First-principles data

ordered RuGe$_{0.25}$Si$_{0.75}$ (space group P4/mmm), arsenic atom occupying a germanium lattice site (As$_{\mathrm{Ge}}$), 1 in 4 by r2SCAN+SOC => density of states N(E) averaged over approximately E$_{F}$ ± 0.4 eV 0.192 states/eV per atom
Ta$_{2}$W$_{3}$C$_{5}$ (space group P$\bar{6}$m2) by GGA-PBEsol => density of states N(E) averaged over approximately E$_{F}$ ± 0.4 eV 0.414 states/eV per atom
Y$_{2}$RuFeSi$_{2}$ (space group P$\bar{4}$m2) by HSEsol => density of states N(E) averaged over approximately E$_{F}$ ± 0.4 eV 0.483 states/eV per atom
Sc$_{3}$Ga (space group Pm$\bar{3}$m), neutral carbon interstitial (C$_{\mathrm{i}}$), 32-atom cell by AM05 => density of states N(E) averaged over approximately E$_{F}$ ± 0.4 eV 1.199 states/eV per atom
HfZrTaSi$_{6}$ (space group P2) by TASK => density of states N(E) averaged over approximately E$_{F}$ ± 0.4 eV 0.237 states/eV per atom
Nb2GaC MAX phase (space group P63/mmc) by HSE12 => density of states N(E) averaged over approximately E$_{F}$ ± 0.4 eV 0.288 states/eV per atom
Nb$_{5}$MoSn$_{2}$ (space group P$\bar{4}$m2), vanadium atom occupying a niobium lattice site (site 1 of 2), 5% V by BEEF-vdW => density of states N(E) averaged over approximately E$_{F}$ ± 0.4 eV 1.055 states/eV per atom
Ba2CaBiO6 (space group R-3), neutral O vacancy, 30-atom cell by GGA-PBEsol => density of states N(E) averaged over approximately E$_{F}$ ± 0.4 eV 0.617 states/eV per atom